* vapor-phase conversion of SiH₂Cl₂ and Al(CH₃)₃ into SiHCl₂CH₃ and AlH(CH₃)₂ by exchange of ligands: PW6B95-D3(BJ)//ωB97X-D3(BJ) (remark: not checked against measurements) reaction enthalpy ΔHr (298 K) -14.7 kJ mol⁻¹
* alpha-quartz SiO2 (space group P3221), interstitial O next to interstitial O, charge -1, spin 1/2, about C1 symmetry, nucleus: Si with 5 O at 1.63 to 1.97 Å, 2.72 Å from the atom with the most spin: DD-PBE0 on HSE06 geometries local spin population from Voronoi analysis -0.001 electrons
* clean Si(001)-(2×1) surface, band of the bend of SiH bonded to three Si (2 modes per cell) at the reacting site after the step BH3(g) → BH2* + H* (at neighbouring atoms of two dimers in one row (bare Si and bare Ge)), cell area 2.4 nm²: r²SCAN+rVV10 (remark: not checked against measurements; this method's intensities are noisy on Si and Ge, and weak ones by twofold or more; the product may have lower forms) IR intensity per cell from the dynamic dipole normal to the surface 0.0 km/mol
* the aqueous oxidation of the Si-Sn bond of SiF3-SnH3 (a cluster model of SiGeSn) by peracetic acid, 3 further explicit waters, etchant at 1 mol/L, multistep oxidation: PBE0-D3(BJ)/SMD//B3LYP-D4 (remark: this method missed its lab check; the change with temperature is unreliable) log10 of the reaction rate per bond in 1/s from the Eyring equation at 80 °C with 1 M etchant 6.2
* gas-phase dissociative ionization e⁻ + Bi(NMe2) → Bi + NMe2⁺ + 2 e⁻: ωB97M-V//ωB97X-D3(BJ) (remark: not checked against measurements; a ground state's spin is unsure; the ion is taken intact, though it has a lower isomer) reaction threshold energy from thermochemistry at 0 K 10.38 eV
* rhombohedral YOF (space group R-3m, No. 166), substitutional silicon on the oxygen site: r²SCAN (remark: this charge state isn't settled) QTAIM charge of the Si atom with the defect in the -4 charge state -1.90 e
* gaseous Ru(allyl)Br⁻, doublet, anion of: (allyl)bromoruthenium: ωB97X-D3(BJ) zero-point vibrational energy 1.904 eV
* amorphous Al₂O₃ with 7.2 OH/nm², reaction CHO2* + H* → H2 + CO2* at a full inhibitor layer of HCOOH (bound by HCOOH + OH* → CHO2* + H2O; 4.5 per nm²), 1.11 nm² supercell: HSE06-D3(BJ)//r²SCAN+rVV10 (remark: r2SCAN+rVV10 missed its lab check on layers' densities and losses; a product that is written as adsorbed lies loose; one patch of a glass that a learned potential made; other bonds change too; the initial surface has a lower form; the slab has a lower form) reaction energy including product desorption 1.13 eV
* surface reaction Ru(OH)* + H* = Ru* + H₂O* on the (0001) facet of Ru: rev-vdW-DF2 (remark: this method puts whole depositions too far uphill) reaction energy with each species adsorbed separately 0.85 eV
* amorphous InGaZnO4 of low density (4.75 g/cm³), In atom (bonded to 5 O; 3.05 Å from the defect) at an O vacancy holding one H (charge -1; as H on metal; the missing O was bonded to 2 In, 1 Ga and 1 Zn; nearest metals Zn at 2.1 Å, Ga at 2.2 Å, In at 2.6 Å, Ga at 3.2 Å and In at 3.2 Å): LAK on r²SCAN geometries (remark: such values missed their lab check, which had only other elements; a learned potential made the glass; it may ionize in a larger cell; metals trap two of the electrons, and in HSE06 such forms are almost never as stable as charge +1; includes a lasting rearrangement of the glass) nuclear quadrupole interaction constant C_Q(¹¹⁵In) -115 MHz
* amorphous ternary oxide containing indium and zinc in a mole ratio of 1 to 1, O atom (bonded to 1 In and 2 Zn; 3.95 Å from the defect) at interstitial H (charge -1; as a hydroxyl; nearest metals Zn at 2.7 Å, In at 2.7 Å, In at 2.8 Å, Zn at 2.8 Å and In at 3.0 Å): r²SCAN (remark: such values missed their lab check; a learned potential made the glass; it may ionize in a larger cell; metals trap two of the electrons, and in HSE06 such forms are almost never as stable as charge +1; includes a lasting rearrangement of the glass) ¹⁷O C_Q 3.35 MHz, quadrupole asymmetry parameter η 0.71
* 2H-MoS₂ (space group P6₃/mmc, No. 194), substitutional manganese on the molybdenum site: r²SCAN+rVV10 with HSE06 band edges (remark: a charge may not be stable; this method missed its lab check) lowest thermodynamically stable charge state -2 e